Crystal & Space group & Theory & Valence-band spin splitting Δ$_v$ [meV] & Valence-band spin-splitting coefficient α [eV Å] & Spin splitting Δ$_{CB}$ [meV] & Spin-splitting strength α in the conduction band [eV Å] \\
\hline
Cl3 Fr1 Pb1 & P4/mbm & r2SCAN + spin-orbit coupling & 0.00 & 0.00 & 0.00 & 0.00 \\